Computed values

a shorted capacitor of polar (Pca21) HfO2 (111) between Re(0001) electrodes, 6 cation planes thick, hcp Re strained to fit the film, abrupt single-domain model, polarization counted from cubic fluorite, at the interface that the polarization points away from by r2SCAN+rVV10 (remark: not checked against measurements) → areal number density of film O to electrode Re contacts 11.1 per nm², minimum distance between O in the film and Re in the electrode 2.03 Å, average O(film)–Re(electrode) bond length 2.28 Å, areal number density of film Hf to electrode Re contacts 31.2 per nm², minimum distance between Hf in the film and Re in the electrode 3.07 Å, average Hf(film)–Re(electrode) bond length 3.46 Å